DFT results

a single gas-phase pair of neutral He and Al atoms (minimum-energy electronic state among those found) was studied in scalar-relativistic r²SCAN, where its highest occupied orbital energy (2 Å apart) equals -3.29 eV, its highest occupied orbital energy (2.2 Å apart) equals -3.28 eV, its highest occupied orbital energy (2.4 Å apart) equals -3.28 eV, its highest occupied orbital energy (2.6 Å apart) equals -3.29 eV and its highest occupied orbital energy (2.8 Å apart) equals -3.30 eV.
Within scalar-relativistic r²SCAN, a single gas-phase pair of neutral F and Y atoms (minimum-energy electronic state among those found) is found to have a highest occupied orbital energy (0.15 Å apart) of -4.81 eV, a highest occupied orbital energy (0.2 Å apart) of -4.58 eV, a highest occupied orbital energy (0.25 Å apart) of -3.94 eV, a highest occupied orbital energy (0.3 Å apart) of -4.94 eV, a highest occupied orbital energy (0.35 Å apart) of -5.13 eV and a highest occupied orbital energy (0.4 Å apart) of -5.06 eV.
Within scalar-relativistic r²SCAN, a single gas-phase pair of neutral Ar and Cr atoms (minimum-energy electronic state among those found) is found to have a highest occupied orbital energy (0.2 Å apart) of -7.23 eV, a highest occupied orbital energy (0.25 Å apart) of -5.30 eV, a highest occupied orbital energy (0.3 Å apart) of -4.77 eV, a highest occupied orbital energy (0.35 Å apart) of -4.17 eV, a highest occupied orbital energy (0.4 Å apart) of -3.05 eV and a highest occupied orbital energy (0.45 Å apart) of -4.81 eV.
Within scalar-relativistic r²SCAN, an isolated pair of neutral Sr and Xe atoms (lowest electronic state found) is found to have a highest occupied orbital energy (0.8 Å apart) of -3.06 eV, a highest occupied orbital energy (0.9 Å apart) of -2.75 eV, a highest occupied orbital energy (1 Å apart) of -2.39 eV, a highest occupied orbital energy (1.1 Å apart) of -2.01 eV, a highest occupied orbital energy (1.2 Å apart) of -2.74 eV and a highest occupied orbital energy (1.3 Å apart) of -3.33 eV.
an isolated pair of neutral Xe and Hf atoms (lowest electronic state found) was studied in scalar-relativistic r²SCAN, where its highest occupied orbital energy (0.9 Å apart) equals -3.96 eV, its highest occupied orbital energy (1 Å apart) equals -4.15 eV, its highest occupied orbital energy (1.1 Å apart) equals -4.40 eV, its highest occupied orbital energy (1.2 Å apart) equals -3.71 eV, its highest occupied orbital energy (1.3 Å apart) equals -3.46 eV and its highest occupied orbital energy (1.4 Å apart) equals -3.23 eV.
Within scalar-relativistic r²SCAN, a single gas-phase pair of neutral He and Pt atoms (minimum-energy electronic state among those found) is found to have a highest occupied orbital energy (0.8 Å apart) of -6.52 eV, a highest occupied orbital energy (0.9 Å apart) of -6.35 eV, a highest occupied orbital energy (1 Å apart) of -6.17 eV, a highest occupied orbital energy (1.1 Å apart) of -5.97 eV, a highest occupied orbital energy (1.2 Å apart) of -5.76 eV and a highest occupied orbital energy (1.3 Å apart) of -5.56 eV.
an isolated pair of neutral Y and Tc atoms (lowest electronic state found) was studied in scalar-relativistic r²SCAN, where its highest occupied orbital energy (0.7 Å apart) equals -3.57 eV, its highest occupied orbital energy (0.8 Å apart) equals -3.90 eV, its highest occupied orbital energy (0.9 Å apart) equals -4.65 eV, its highest occupied orbital energy (1 Å apart) equals -5.99 eV, its highest occupied orbital energy (1.1 Å apart) equals -5.81 eV and its highest occupied orbital energy (1.2 Å apart) equals -5.41 eV.
a neutral Cu atom interacting with a second neutral Cu atom in vacuum (minimum-energy electronic state among those found) was studied in scalar-relativistic r²SCAN, where its highest occupied orbital energy (0.25 Å apart) equals -5.12 eV, its highest occupied orbital energy (0.3 Å apart) equals -5.25 eV, its highest occupied orbital energy (0.35 Å apart) equals -6.96 eV, its highest occupied orbital energy (0.4 Å apart) equals -6.47 eV, its highest occupied orbital energy (0.45 Å apart) equals -6.65 eV and its highest occupied orbital energy (0.5 Å apart) equals -6.74 eV.
a single gas-phase pair of neutral Ni and Zn atoms (minimum-energy electronic state among those found) was studied in scalar-relativistic r²SCAN, where its highest occupied orbital energy (0.6 Å apart) equals -6.74 eV, its highest occupied orbital energy (0.7 Å apart) equals -6.21 eV, its highest occupied orbital energy (0.8 Å apart) equals -5.47 eV, its highest occupied orbital energy (0.9 Å apart) equals -5.07 eV, its highest occupied orbital energy (1 Å apart) equals -4.76 eV and its highest occupied orbital energy (1.1 Å apart) equals -4.03 eV.
an isolated pair of neutral Lu and Tl atoms (lowest electronic state found) was studied in scalar-relativistic r²SCAN, where its highest occupied orbital energy (0.45 Å apart) equals -3.66 eV, its highest occupied orbital energy (0.5 Å apart) equals -3.61 eV, its highest occupied orbital energy (0.6 Å apart) equals -3.48 eV, its highest occupied orbital energy (0.7 Å apart) equals -4.47 eV, its highest occupied orbital energy (0.8 Å apart) equals -4.15 eV and its highest occupied orbital energy (0.9 Å apart) equals -4.09 eV.
an isolated pair of neutral B and Cu atoms (lowest electronic state found) was studied in scalar-relativistic r²SCAN, where its highest occupied orbital energy (0.35 Å apart) equals -6.24 eV, its highest occupied orbital energy (0.4 Å apart) equals -6.08 eV, its highest occupied orbital energy (0.45 Å apart) equals -5.94 eV, its highest occupied orbital energy (0.5 Å apart) equals -5.96 eV, its highest occupied orbital energy (0.6 Å apart) equals -5.12 eV and its highest occupied orbital energy (0.7 Å apart) equals -4.68 eV.
a single gas-phase pair of neutral Nb and Lu atoms (minimum-energy electronic state among those found) was studied in scalar-relativistic r²SCAN, where its highest occupied orbital energy (0.35 Å apart) equals -4.20 eV, its highest occupied orbital energy (0.4 Å apart) equals -5.23 eV, its highest occupied orbital energy (0.45 Å apart) equals -5.77 eV, its highest occupied orbital energy (0.5 Å apart) equals -6.34 eV, its highest occupied orbital energy (0.6 Å apart) equals -6.18 eV and its highest occupied orbital energy (0.7 Å apart) equals -6.03 eV.
a single gas-phase pair of neutral Na and As atoms (minimum-energy electronic state among those found) was studied in scalar-relativistic r²SCAN, where its highest occupied orbital energy (0.5 Å apart) equals -5.61 eV, its highest occupied orbital energy (0.6 Å apart) equals -5.50 eV, its highest occupied orbital energy (0.7 Å apart) equals -5.87 eV, its highest occupied orbital energy (0.8 Å apart) equals -5.31 eV, its highest occupied orbital energy (0.9 Å apart) equals -5.03 eV and its highest occupied orbital energy (1 Å apart) equals -4.86 eV.
a single gas-phase pair of neutral Nb and Sb atoms (minimum-energy electronic state among those found) was studied in scalar-relativistic r²SCAN, where its highest occupied orbital energy (0.8 Å apart) equals -4.71 eV, its highest occupied orbital energy (0.9 Å apart) equals -4.89 eV, its highest occupied orbital energy (1 Å apart) equals -4.74 eV, its highest occupied orbital energy (1.1 Å apart) equals -4.07 eV, its highest occupied orbital energy (1.2 Å apart) equals -3.38 eV and its highest occupied orbital energy (1.3 Å apart) equals -3.97 eV.
an isolated pair of neutral Ar and Xe atoms (lowest electronic state found) was studied in scalar-relativistic r²SCAN, where its highest occupied orbital energy (2 Å apart) equals -4.26 eV, its highest occupied orbital energy (2.2 Å apart) equals -5.44 eV, its highest occupied orbital energy (2.4 Å apart) equals -6.43 eV, its highest occupied orbital energy (2.6 Å apart) equals -7.16 eV, its highest occupied orbital energy (2.8 Å apart) equals -7.68 eV and its highest occupied orbital energy (3 Å apart) equals -8.04 eV.
Within scalar-relativistic r²SCAN, an isolated pair of neutral As and Tc atoms (lowest electronic state found) is found to have a highest occupied orbital energy (2.2 Å apart) of -4.18 eV.